Simulation summary

4H-SiC (space group P63mc), S on Si's site, on the quasi-cubic site of Si, net spin 0 μB at charge 0 and 1 μB at charge -1, in a metastable form at charge 0
functional: DD-r2SCAN
remark: such values missed their lab check
luminescence band width at 0 K for capture of a hole by the defect with charge -1: 0.47 eV

BH3* on F-precovered Ru(0001), 11.8 F nm⁻², slab area 1.02 × 10⁻¹⁴ cm² per cell
functional: r2SCAN+rVV10//rev-vdW-DF2
remark: the same calculation in rev-vdW-DF2 missed its lab check on clean surfaces
ΔE_ads (negative for stable adsorption): -1.54 eV
ΔE_ads relative to the clean surface (positive = weaker adsorption): 1.80 eV

W/W5Si3/W via interface, bcc (110) on both sides, with ≈10 Å of melt-quenched W5Si3, lowest total energy among 3 small samples, stack order bottom → top, close-packed rows aligned parallel
functional: DFT (PBEsol)
remark: the same calculation in r2SCAN missed its lab check; a learned potential made the glass; the film has at least partly crystallized
rigid W_sep at the weakest rigid cut: 5.22 J m⁻²
relaxed work of separation at the weakest unrelaxed cut: 4.19 J m⁻²
unrelaxed separation work between the underlying W and the W5Si3: 6.48 J m⁻²
W_sep (rigid), W5Si3 to upper W: 5.96 J m⁻²

wurtzite InN (space group P6_3mc), Si_N
functional: DD-RSH-CAM
remark: an unsure finite-size correction; a charge may not be stable; this method missed its lab check
(5+/4+) CTL above the VBM: 0.15 eV
(5+/4+) CTL below the CBM: 0.54 eV

the gas-phase dissociation tmeda → CH3NCH2CH2N(CH3)2 + CH3, parent molecule: tetramethylethylenediamine
functional: CCSD(T)//ωB97X-D3(BJ)
remark: not checked against measurements
BDE(0 K): 3.27 eV

(01-12) InF3 surface, reaction In* + 3 F* + HCOOH(g) → In vacancy + InF2(HCOO)(g) + HF(g) at a top In atom (originally bonded to 6 F), periodic surface cell, 1.17 nm² in area
functional: RPBE//r2SCAN+rVV10
remark: r2SCAN+rVV10 missed its lab check on which materials etch
energy change of the overall reaction per etched atom: 2.91 eV

Ge-for-Al substitution at the (11-20) 180° domain wall of wurtzite-structure AlN, armchair IDB with a defect of charge +1 per 107 Å² of wall, coherent flat-wall migration
functional: PBEsol on r2SCAN+rVV10 geometries
remark: not checked against measurements
ΔE‡ for motion of the undefected domain wall, same area of wall: 1.873 eV

benzotriazole adsorbed on amorphous SiO2 with 2.1 OSiMe3 and 2.1 OH per nm², molecular adsorption, coverage 0.69 nm⁻²
functional: r2SCAN+rVV10
remark: distant slab atoms move, so it may depend on the cell's size; one small patch, and a learned potential made the glass; the surface is metastable, as it has a lower form
shortest N-H···O hydrogen bond length, from adsorbate H to acceptor O: 1.96 Å
largest adsorption-induced change in N-H bond length: 0.012 Å

H-terminated Si(100)-(2×1) (one H per dimer atom), etch step (*Si)2SiH2 → the surface without it + SiH2(g) (SiH2 leaving; once the site has reacted with 1 H2), simulation box with 1.18 nm² in-plane area
functional: RPBE//r2SCAN+rVV10
remark: r2SCAN+rVV10 missed its lab check on barriers; no saddle was found
activation energy: 3.87 eV

reaction 2 NH2* → NH3* + NH* on Hf/N-terminated HfN(100)
functional: optB88-vdW//rev-vdW-DF2
remark: the same calculation in rev-vdW-DF2 missed its lab check; the program warned about an electronic state; the top lies below the separated reactants or products
activation energy relative to the separately adsorbed reactants: 0.75 eV

bond scission of adsorbed CH3CHOH that gives CH2CHOH* and H* on copper (111)
functional: harmonic transition-state theory on RPBE//rev-vdW-DF2
log10 of the forward rate constant in s⁻¹ at 200 °C: 8.6
log10 of the forward rate constant in s⁻¹ at 300 °C: 9.6
log10 of the forward rate constant in s⁻¹ at 400 °C: 10.3
log10 of the site-normalized backward rate constant in s⁻¹ at unit coverages, 300 °C: 7.9

gas-phase reaction Sb(OEt)3 + H2O → Sb(OH)(OEt)2 + EtOH
functional: CCSD(T)//PBE0-D3(BJ)
remark: not checked against measurements; the barrier from the reactants' complex may be much higher
Δ‡H (one step, 298 K, from separated reactants): 43.7 kJ/mol

freestanding Hf0.5Zr0.5O2 membrane with (011) faces and 5 cation layers, derived from the polar oIII polymorph (Pca2_1), c-axis polarization, alternating hafnium and zirconium planes, uncovered surfaces
functional: HSE06 on r2SCAN+rVV10 geometries
remark: not checked against measurements; it may have no barrier to the lower form; only metastable; the k-mesh can miss a band edge
bulk-based EA of the positively polarized surface: 0.54 eV
depth of the bulk conduction band minimum below the vacuum level of the negative polar face: 2.08 eV

free pair of neutral sodium and rhenium atoms, state: lowest found, ratio: interaction energy / unscreened nuclear repulsion energy
functional: scalar-relativistic r2SCAN
remark: not checked against measurements; lacks spin-orbit coupling, which matters here
interatomic screening function at 0.9 Å separation: 0.0113
interatomic screening function at 1 Å separation: 0.00812
interatomic screening function at 1.1 Å separation: 0.00584
interatomic screening function at 1.2 Å separation: 0.00422
interatomic screening function at 1.3 Å separation: 0.00305
interatomic screening function at 1.4 Å separation: 0.00221

NH2/NH3-terminated GaN(0001) (3:1, one ligand on every top Ga) after NH2-to-F exchange at 2.9 sites/nm², reaction NH2(surface) + 1/2 F2(g) → F(surface) + 1/2 N2(g) + H2(g), periodic surface cell, 1.05 nm² in area
functional: r2SCAN+rVV10
remark: not checked against measurements; the polar slab has an unscreened field
integral reaction energy at this coverage, averaged from zero coverage: -2.96 eV

aqueous cleavage of the Si-O bond of Si(OSi(OH)3)2(OH)-OSi(OH)3 (a cluster model of SiO2) by HF with H3O⁺, reactants plus 3 explicit H2O, preformed etchant complex conc. 1 M, associative mechanism
functional: PBE0-D3(BJ)/SMD//B3LYP-D4
remark: this method missed its lab check; the change with temperature is unreliable
lg(k/s⁻¹) per bond from Eyring theory at 80 °C and c(preassociated etchant) = 1 mol/L: 1.1

underdense amorphous InGaZnO4 of density 5.24 g/cm³, In atom (bonded to 4 O; to 5 O without the defect; 3.44 Å from the defect) at interstitial H (charge -1; as a hydroxyl; nearest metals Zn at 2.7 Å, In at 2.7 Å, Ga at 3.0 Å, Ga at 3.1 Å and In at 3.2 Å)
functional: HSE06 on r2SCAN geometries
remark: such values missed their lab check, which had only other elements; a learned potential made the glass; metals trap two of the electrons, and in HSE06 such forms are almost never as stable as charge +1; includes a lasting rearrangement of the glass
¹¹⁵In C_Q: 281 MHz

Si4O5N2 glass, one H2 molecule, at one supercell's bottleneck, ringed by 6 Si, 3 N and 3 O atoms and centred 2.02 Å from the nearest atom of the empty host, with a closest H–O contact of 2.31 Å
functional: transition-state theory on r2SCAN+rVV10
remark: not checked against measurements; a learned potential made the glass; uncertain by an order of magnitude or more; a real film may be far more permeable
log10 P at 25 °C for that cell (dilute-gas permeability P in mol/(m·s·Pa)): -22.1
log10 P at 200 °C for that cell (dilute-gas permeability P in mol/(m·s·Pa)): -18.7
log10 P at 400 °C for that cell (dilute-gas permeability P in mol/(m·s·Pa)): -17.0
log10 P at 900 °C for that cell (dilute-gas permeability P in mol/(m·s·Pa)): -15.1

hexagonal Hf1 Ru1 Si1 (space group P-62m), r2SCAN-relaxed structure
functional: HSE06 + Boltzmann transport with a constant relaxation time
remark: the same calculation in r2SCAN missed its lab check on Hall coefficients for a constant mean free path; so anisotropic that a polycrystal's value can lie far from the mean
ordinary Hall effect (OHE) coefficient in a weak a-axis magnetic field at 295 K (negative for electrons): -0.741 ×10⁻¹⁰ m³/C
low-field ordinary RH (295 K, H ∥ c): -9.83 ×10⁻¹⁰ m³/C
orientation-averaged normal Hall coefficient at 295 K (low field, negative for n-type conduction): -3.77 ×10⁻¹⁰ m³/C

cubic Al1 P1 (space group F-43m), helium interstitial at an intrinsic-type stacking fault with (111) fault plane, in the q = 0 charge state
functional: HSE06 on r2SCAN geometries (VASP)
remark: not checked against measurements
ΔE_seg, most favourable site in the fault, negative values favouring segregation: -0.185 eV

gas-phase reaction Al(N(CH3)2)2I → AlH(N(CH3)2)I + CH3NCH2
functional: PBE0-D3(BJ)
remark: not checked against measurements
298 K enthalpy of reaction: 175.4 kJ/mol
ΔrS(298 K, 1 bar): 172 J/(mol K)

addition of neutral HF to [MoO2(OH)2(H2O)] yielding [MoO2F(OH)(H2O)2] in aqueous medium
functional: ωB97M-V/C-PCM//B3LYP-D4 with no outer waters
remark: not checked against measurements, and ωB97M-V/SMD's mean absolute error on binding constants is 8.1 log units
log K at 25 °C: 6.3

bare Al(111), O atom (bonded to H and C, and to Al of the surface) of intact adsorbed EtOH, coverage 0.91 per nm²
functional: RPBE ΔSCF on r2SCAN+rVV10 geometries
remark: not checked against measurements
core-level O 1s binding-energy shift (relative to O bonded to H and C in gaseous EtOH, after adding the adsorbate-free surface's work function): -0.73 eV

Rh (space group Fm-3m), in compression along [111], other stresses relaxed
functional: DFT (r2SCAN)
remark: run without spin, though a magnetic state lies lower at the highest stress; past the first instability in r2SCAN
strain perpendicular to both the compression axis and [1-10] at 17% axial shortening: 9.7 %
strain perpendicular to both the compression axis and [1-10] at 18% axial shortening: 11.9 %